Computed values

- SiH4 adsorbed on bare β-Si3N4(0001), coverage 0.67 per nm², intact: RPA+rSE@PBEsol//r²SCAN+rVV10 (remark: not checked against measurements; the surface is metastable, as it has a lower form; at best metastable, as a reacted form is lower in r2SCAN+rVV10) adsorption energy (negative if bound) -0.91 eV
- CoCp2 adsorbed on Si(111), with one H on each top Si atom, coverage 0.87 per nm², intact: RPBE-D3//r²SCAN+rVV10 (remark: not checked against measurements; the gap nearly closes, so it's sensitive to the cell and method) adsorption energy (negative if bound) -0.46 eV
- CoCp(CO)2 adsorbed on fluorinated monoclinic HfO2(001), with 7.6 bridging F per nm², coverage 0.95 per nm², intact: ωB97M-V//r²SCAN+rVV10 (remark: not checked against measurements; one of several forms of this termination; the surface is metastable, as it has a lower form) adsorption energy (negative if bound) -1.01 eV
- CH3C(CH2)CH3 adsorbed on Al-terminated RuAl(100) precovered with 1.9 tmm per nm², 1.07 nm² cell, tmm: trimethylenemethane: optB88-vdW//rev-vdW-DF2 (remark: the same calculation in rev-vdW-DF2 missed its lab check on clean surfaces) adsorption energy E_ads (negative = bound) -0.85 eV, ΔΔE_ads vs. clean surface (positive = weaker binding) 0.07 eV
- AlMe2(OiPr) adsorbed on bare NiSi(010), in the setting Pnma, whose b is the shortest axis, molecularly adsorbed at 0.44 per nm²: vdW-DF2 (remark: not checked against measurements; the thin slab distorts; counts from the monomer, though the vapour can be largely dimers; the surface is metastable, as it has a lower form; at best metastable, as a reacted form is lower in r2SCAN+rVV10) adsorption energy (negative if bound) -1.44 eV
- CHF3/α-Al2O3(0001) adsorption system, bare surface, molecularly adsorbed at 0.73 per nm²: rev-vdW-DF2//r²SCAN+rVV10 (remark: not checked against measurements) adsorption energy (negative if bound) -0.69 eV
- SiHBr3/NbSi2(10-12) (Si-terminated): optB88-vdW//rev-vdW-DF2 (remark: the same calculation in rev-vdW-DF2 missed its lab check; some starts fell apart, so it may be short-lived) adsorption energy E_ads (negative = bound) -0.56 eV, E_form (ref. HBr(g), SiH4(g), H2(g)) -2.92 eV
- HF adsorbed on α-cristobalite SiO2(101) with 4.9 Si-CH3 per nm², molecularly adsorbed at 0.61 per nm²: HSE06-D3//r²SCAN+rVV10 (remark: not checked against measurements) adsorption energy (negative if bound) -0.38 eV